crystal	symmetry	system	functional	remark	C 1s XPS chemical shift vs. C on the Si site (q = 0) [eV]
α-quartz silicon(IV) oxide	P3<sub>2</sub>21	C–C complex (C<sub>Si</sub>–C<sub>O</sub>), charge 0, atom: C with 1 C at 1.36 Å, 1 O at 1.40 Å and 1 Si at 1.88 Å, part of the defect	HSE06 ΔSCF on r2SCAN geometries	such values missed their lab check	-6.99